First-principles data

PBE+D3(BJ) gives a sheet of Sn2SSe3 in Pm (1 layer) a theoretical smallest direct gap of 0.890 eV.
DFT (LDA) predicts that a lead dopant on an aluminum site (Pb_{Al}) (site 2 of 3) in ordered Ga0.5Al0.5P in No. 156 (1 in every 9 substituted) (remark: doubtful) has a net spin moment of the cell of 0.249 μB and a largest spin moment on one atom of 0.049 μB.
PBE+D3(BJ) gives an isolated sheet of δ-gallium monoselenide (1L) a cleavage energy of 0.30 J/m2.
HSE06@PBE gives the (100) surface of InCl in Cmcm (4.3 Å film) an electron affinity of 2.75 eV.